Calculated properties

According to GGA-PBEsol, Mn2Pd3Co4 in C2/m has an average distance from Pd to its 12 nearest neighbors of 2.639 angstrom.
According to r²SCAN, In2Au3Pd4 in C2/m has an average distance from Pd to its 12 nearest neighbors of 2.887 angstrom.
According to r²SCAN, Pd3Cu3Ag4 in Cmmm has an average distance from Pd to its 12 nearest neighbors of 2.751 angstrom.
According to r²SCAN, Ag3Pd3Cd2 in Fmmm has an average distance from Pd to its 12 nearest neighbors of 2.879 angstrom.
According to r²SCAN, Pd4Ni4PtFeMn2 in P1 has an average distance from Pd to its 12 nearest neighbors of 2.663 angstrom.